First-principles data

According to r²SCAN, a 2D sheet of indium scandium telluride (InScTe₃) [Cm] (3 layers) (remark: doubtful) has a work function of 4.78 eV. According to DFT-LDA, the (1 1 1) facet of nickel silicide (NiSi₂) [Fm3̄m] (12.4 Å film) has a work function of 4.65 eV. Measurements on NiSi2 (Fm-3m) find a work function of 5.03 eV.